Calculated properties

Q: What does HSE06//r²SCAN+rVV10 give for 0.8 nm⁻² HCl adsorbed on β-Si3N4(10-10) with 4.5 nm⁻² NH2 and 4.5 nm⁻² NH (cell area 1.32 nm²)?
A: The change in the vacuum level from the unmodified surface, with potentials aligned deep in the slab is 0.42 eV.

Q: What does HSE06-D3//r²SCAN+rVV10 give for Sn(NMe2)4 adsorbed on bare In0.5Ga0.5As(110) (adsorbed without dissociation, 0.51/nm²) (remark: the same calculation in r2SCAN+rVV10 missed its lab check; partly dissociated, with a bond stretched by over 18%; the alloy is an ordered stand-in)?
A: The E_ads (negative for stable adsorption) is -2.42 eV.

Task: estimate the PBEsol result for CoFe (Pm-3m, No. 221) (fully relaxed (110)[001] shear deformation).
Answer: small-strain shear modulus 146 GPa

Task: estimate the optB88-vdW on rev-vdW-DF2 geometries result for an ordered monolayer of the alcohol C4H10O (R-OH → RO* + ½ H2, R = butyl) on bare (100) surface of TiN (molecular coverage 4.48 nm⁻², 2 per periodic cell) (remark: this kind of calculation missed its lab check; such changes were mostly too negative; noisy by about 0.05 eV).
Answer: coating-induced work function change 0.31 eV

Q: What does harmonic transition-state theory on rev-vdW-DF2 give for Mo((CH3)3CN)2Cl2* → Mo((CH3)3CN)Cl2* + (CH3)3CN* on Mo(110) with 6.8 Cl nm⁻² preadsorbed (A = 1.75 nm²) (remark: this method missed its lab check on clean surfaces' barriers; a ligand has nearly left the adsorbed molecule; may be too fast, as any rise to the separated fragments isn't counted)?
A: The log10(k1/s⁻¹), forward step, T = 200 °C is 4.7, the log10(k1/s⁻¹), forward step, T = 300 °C is 6.0 and the log10(k1/s⁻¹), forward step, T = 400 °C is 7.0.

Q: What does optB88-vdW//rev-vdW-DF2 give for the reaction NH3* → NH2* + H* on Ir(211) precovered with 1.6 hfac per nm² (1.82 nm² cell, hfac: hexafluoroacetylacetonate) (remark: the same calculation in rev-vdW-DF2 missed its lab check on clean surfaces' barriers; the clean surface's cell may differ in width)?
A: The change in apparent activation energy relative to the clean surface, both measured from the gas phase is -0.14 eV.

Task: estimate the rev-vdW-DF2 with HSE06 band edges result for a scandium dopant on an arsenic site in As2Se3 (C2/m, No. 12) (4i site, CN = 6 (Se), d_avg = 2.68 Å, each μ equal to that of the pure element) (remark: not checked against measurements).
Answer: formation energy for EF in the middle of the band gap -3.93 eV and favored charge state for the Fermi level at the gap center 0.00 e

Q: What does harmonic transition-state theory on optB88-vdW//rev-vdW-DF2 give for H abstraction from CH3CH(CH3)OH* forming CH3C(CH3)OH* and H* on Rh(111) functionalized with 1.9 acac per nm² (1.57 nm² cell, acac: acetylacetonate) (remark: the same calculation in rev-vdW-DF2 missed its lab check on clean surfaces' barriers; the barrier may be too high, as the path starts above the reactants' lowest state; any barrier to entering the layer is left out; may be too fast, as any rise to the separated fragments isn't counted)?
A: The log10(sr) at 300 °C, with sr the reactive sticking coefficient without blocking by the layer is -4.3.